FeGa₂Se₄ (space group I4̄, no. 82), (001)-oriented surface, top layer a half-occupied layer of Ga, then 2 Se by r2SCAN -> empty surface states below conduction bottom 0.29 eV, tensile surface stress averaged over directions 1.2 N/m
βII-lithium iron orthosilicate, (110)-oriented surface, top layer Fe, then O by r2SCAN+U -> empty surface states below conduction bottom 0.10 eV, tensile surface stress averaged over directions -0.4 N/m
mawbyite (PbFe₂(AsO₄)₂(OH)₂), (201)-oriented surface, top layer O, then 2 O by r2SCAN+U -> empty surface states below conduction bottom 0.33 eV, tensile surface stress averaged over directions 1.2 N/m
Ca₃Ga₂N₄ (space group C2/c, no. 15), (101)-oriented surface, top layer Ga, then N by r2SCAN -> empty surface states below conduction bottom 0.80 eV, tensile surface stress averaged over directions 0.9 N/m
Ca₄GaNbO₈ (space group P2₁/c, no. 14), (001)-oriented surface, top layer O, then O and CaO by r2SCAN -> empty surface states below conduction bottom 0.34 eV, tensile surface stress averaged over directions 0.3 N/m
chalcopyrite ZnSiSb₂, (110)-oriented surface, top layer ZnSiSb₂, then ZnSiSb₂ by r2SCAN+rVV10 -> empty surface states below conduction bottom 0.73 eV, tensile surface stress averaged over directions 0.7 N/m
La₅Si₃N₉ (space group Cmce, no. 64), (110)-oriented surface, top layer a half-occupied layer of La₄N₄, then La by r2SCAN -> empty surface states below conduction bottom 0.83 eV, tensile surface stress averaged over directions -0.6 N/m
diamond-cubic Ge (space group Fd-3m), (100) surface, ending in Ge over Ge by r2SCAN -> empty surface states below conduction bottom 0.27 eV, tensile surface stress averaged over directions 0.4 N/m
La₃SbS₆ (space group Cmc2₁, no. 36), (010)-oriented surface, top layer Sb, then 2 S, S and 3 La by r2SCAN+rVV10 -> empty surface states below conduction bottom 0.93 eV, tensile surface stress averaged over directions -0.1 N/m
CaSb₂F₈ (space group C2/m, no. 12), (110)-oriented surface, top layer F, then F and Sb by r2SCAN+rVV10 -> empty surface states below conduction bottom 0.20 eV, tensile surface stress averaged over directions 0.1 N/m
RuAsTe (space group P2₁/c, no. 14), (100)-oriented surface, top layer Te, then Ru by r2SCAN -> empty surface states below conduction bottom 0.72 eV, tensile surface stress averaged over directions 1.3 N/m
LiSr₂Al(CN₂)₄ (space group C2/c, no. 15), (110)-oriented surface, top layer N, then LiSrC by r2SCAN -> empty surface states below conduction bottom 0.11 eV, tensile surface stress averaged over directions 0.1 N/m
NiSeO₃ (nickel(II) selenite) (space group Pnma, no. 62), (001)-oriented surface, top layer O, then 2 O by r2SCAN+U -> empty surface states below conduction bottom 0.27 eV, tensile surface stress averaged over directions 0.0 N/m
CaLa₂ZrO₆ (space group R3̄, no. 148), (101̄4)-oriented surface, top layer 2 O, then LaO by r2SCAN -> empty surface states below conduction bottom 0.51 eV, tensile surface stress averaged over directions 1.2 N/m
zinc blende gallium(III) phosphide (space group F4̄3m, no. 216), (100)-oriented surface, top layer a half-occupied layer of Ga, then P by r2SCAN -> empty surface states below conduction bottom 0.60 eV, tensile surface stress averaged over directions -0.1 N/m
CsSbS₂ (space group P2₁/c, no. 14), (100)-oriented surface, top layer Sb, then S by r2SCAN+rVV10 -> empty surface states below conduction bottom 0.15 eV, tensile surface stress averaged over directions 0.2 N/m
NiV2O6 (space group P-1), (11-1) surface, ending in 3 O over Ni by r2SCAN+U -> empty surface states below conduction bottom 0.24 eV, tensile surface stress averaged over directions 0.8 N/m
BeSiAsP (space group I2₁2₁2₁, no. 24), (011)-oriented surface, top layer a half-occupied layer of As, then Be by r2SCAN -> empty surface states below conduction bottom 0.26 eV, tensile surface stress averaged over directions 3.0 N/m
Ba3AgBiO6 (space group R-3c), (01-12) surface, ending in half a plane of Bi over O by r2SCAN -> empty surface states below conduction bottom 1.39 eV, tensile surface stress averaged over directions -0.2 N/m
BiNbO4 (space group Pnna), (100) surface, ending in 2 O over NbO2 by r2SCAN -> empty surface states below conduction bottom 0.23 eV, tensile surface stress averaged over directions 1.4 N/m
monoclinic Ba₂BiTaO₆, (111)-oriented surface, top layer O, then O and O by r2SCAN -> empty surface states below conduction bottom 0.17 eV, tensile surface stress averaged over directions 0.5 N/m
LiMnPO₄ (LMP) (space group Cmcm, no. 63), (001)-oriented surface, top layer a half-occupied layer of Mn, then O by r2SCAN+U -> empty surface states below conduction bottom 0.87 eV, tensile surface stress averaged over directions 0.9 N/m
Mg₂GaPN₄ (space group Pmn2₁, no. 31), (230)-oriented surface, top layer MgGa (out of Mg₄Ga₂P₂N₄), then N, N, Mg₃GaP₂N₄ (out of Mg₄Ga₂P₂N₄) and N by r2SCAN -> empty surface states below conduction bottom 0.55 eV, tensile surface stress averaged over directions 0.4 N/m
Cu₄O₃ (space group I4₁/amd, no. 141), (112)-oriented surface, top layer a half-occupied layer of Cu₂O₂, then Cu₂O by r2SCAN -> empty surface states below conduction bottom 0.25 eV, tensile surface stress averaged over directions 0.7 N/m
Bi₆MgO₈(SO₄)₂ (space group C2, no. 5), (100)-oriented surface, top layer O, then O by r2SCAN -> empty surface states below conduction bottom 0.60 eV, tensile surface stress averaged over directions 1.0 N/m
Ca₂WO₅ (space group C2, no. 5), (100)-oriented surface, top layer O, then Ca by r2SCAN -> empty surface states below conduction bottom 0.11 eV, tensile surface stress averaged over directions 2.4 N/m
MgGe(PO₄)₂ (space group C2/m, no. 12), (001)-oriented surface, top layer a half-occupied layer of Ge, then O by r2SCAN -> empty surface states below conduction bottom 1.40 eV, tensile surface stress averaged over directions -1.9 N/m
Pb₂ZrTiO₆ (lead zirconate titanate 50/50) (space group R3m, no. 160), (112̄0)-oriented surface, top layer O, then a half-occupied layer of O and Pb₂ZrTiO₂ by r2SCAN -> empty surface states below conduction bottom 0.20 eV, tensile surface stress averaged over directions 1.0 N/m
ErO(OH) (erbium oxide hydroxide) (space group P2₁/m, no. 11), (101̄)-oriented surface, top layer H, then O by r2SCAN (remark: 4f levels left out) -> empty surface states below conduction bottom 0.11 eV, tensile surface stress averaged over directions 1.4 N/m
AlWO₄ (space group Cmmm, no. 65), (100)-oriented surface, top layer O, then AlWO₂ by r2SCAN+U -> empty surface states below conduction bottom 0.20 eV, tensile surface stress averaged over directions 2.9 N/m
Ba₂ScO₃F (space group I4mm, no. 107), (100)-oriented surface, top layer Ba₂ScO₃F, then Ba₂ScO₃F by r2SCAN -> empty surface states below conduction bottom 0.70 eV, tensile surface stress averaged over directions 0.9 N/m
LaP5 (space group P21/m), (010) surface, ending in P over half a plane of P, half a plane of P, P and La2P2 by r2SCAN -> empty surface states below conduction bottom 0.10 eV, tensile surface stress averaged over directions 2.0 N/m